DFT results

WMoO6 in C2, No. 5 by r2SCAN+U -> density 5.72 g/cm³
NbC7 in P-43m, No. 215 by DFT (r2SCAN) -> volume 7.9 Å³/atom
HgCdIn4Se8 in F-43m by r2SCAN+rVV10 -> net magnetic moment 0.00 μB/atom
NiBe2 in R3m by DFT (r2SCAN) -> shear modulus 93.1 GPa, Young's modulus 235 GPa
LaNdRhIrO6 in P21 by DFT (r2SCAN) -> formation energy -2.30 eV/atom
Li2CuAs in P63/mmc, No. 194 by DFT (r2SCAN) -> net magnetic moment 0.00 μB/atom
BaLa2Nb2WO12 in C2/c by DFT (r2SCAN) -> bulk modulus 96 GPa
Ni4ScIn6SnO16 in P2/m, No. 10, double counting: following, bands: r2scan, kelvin: 600, wavelength: 5000 by r2SCAN+DMFT at 600 K with no U on the anions -> paramagnet's gap in DMFT's optics 0.0 eV, reflectance at 5000 nm by DMFT 92 %, absorption coefficient at 5000 nm by DMFT 22.4 per μm, weight of the conductivity under 0.5 eV by DMFT, as a share of the bands' 64 %, solar absorptance of a metal's flat surface by DMFT 80 %, daylight transmittance of a metal's 10 nm film by DMFT 92 %